Computed values

Task: estimate the HSE06 result for a Ga vacancy with added 2 H near the interface of Si3N4 on the polar faces of Al0.25Ga0.75N (3.2 Å from interface 1 on the Al0.25Ga0.75N side, metal-face Al0.25Ga0.75N(0001) in contact with Si3N4) (remark: one site in one model; this method missed its lab check).
Answer: isotropic N-14 hyperfine coupling of the atom with the most spin (charge state 0) 33.3 MHz

Task: estimate the HSE06 result for oxygen vacancy with incorporated nitrogen near the interface between amorphous HfO2 and the amorphous InGaZn4O7 beneath it (0.2 Å from interface 1 on the amorphous HfO2 side) (remark: one site in one model; this method missed its lab check).
Answer: isotropic N-14 hyperfine coupling of the atom with the most spin (charge state +4) 47.7 MHz

Task: estimate the HSE06 result for an Al vacancy near the interface of pseudomorphic Al0.25Ga0.75N on GaN(0001) (1.0 Å into the Al0.25Ga0.75N from interface 2, the N face, (000-1), of GaN against Al0.25Ga0.75N, at a site bonded to 4 N) (remark: one site in one model; this method missed its lab check).
Answer: isotropic N-14 hyperfine coupling of the atom with the most spin (charge state -1) 18.7 MHz

Task: estimate the HSE06 result for Ca on Ga's site with added H near the interface of Al2O3 on GaN(0001) (3.3 Å into the GaN from interface 1, the Ga face, (0001), of GaN against Al2O3) (remark: one site in one model; this method missed its lab check).
Answer: isotropic N-14 hyperfine coupling of the atom with the most spin (charge state +1) 30.9 MHz

Q: What does HSE06 give for N substituting for O near the a-HfO2/a-InGa3Zn2O8 interface (d = 1.5 Å from interface 1 into a-InGa3Zn2O8, first shell 2 Ga / 1 Hf) (remark: one site in one model; this method missed its lab check)?
A: The isotropic N-14 hyperfine coupling of the atom with the most spin (charge state +2) is 31.8 MHz.